TiN(111), with a full layer of O in the places of the next N, and H on one O in three, carrying the product of O-H* + RuCpEt(CO)2 → O-RuEt(CO)2* + CpH, reaction RuEt(CO)2* + H2 → RuH(CO)2* + C2H6, at a gas pressure of 10 Pa, in a 0.93 nm² simulation cell / transition-state theory on rev-vdW-DF2//r2SCAN+rVV10 (remark: not checked against measurements; a higher saddle may lie on the way; the precursor's own reaction is doubtful) / activation energy of the reaction from the adsorbed state, from the local Arrhenius slope at 250 °C: 1.26 eV / log10 of the rate constant from the adsorbed state in s⁻¹ at 250 °C: -1.4 / lg(k_rev/s⁻¹), T = 250 °C: 10.8 / log10 of the reaction probability per surface collision at 250 °C: -14.3
pristine Ru(0001), reaction CoCp2 → C10H9Co* + H* (by C-H scission; CoCp2 = bis(cyclopentadienyl)cobalt) at a full inhibitor layer of bis(dimethylamino)dimethylsilane (bound by SiMe2(NMe2)2 → SiC6H17N2* + ½ H2; 1.9 per nm²), at a gas pressure of 10 Pa, in a 1.57 nm² simulation cell / transition-state theory on rev-vdW-DF2//r2SCAN+rVV10 (remark: not checked against measurements; the inhibitors move aside, over an unknown barrier; with estimated vibrations) / activation energy of the reaction from the adsorbed state, from the local Arrhenius slope at 250 °C: 1.00 eV / log10 of the rate constant from the adsorbed state in s⁻¹ at 250 °C: 2.1 / lg(k_rev/s⁻¹), T = 250 °C: 5.3 / log10 of the reaction probability per surface collision at 250 °C: -9.3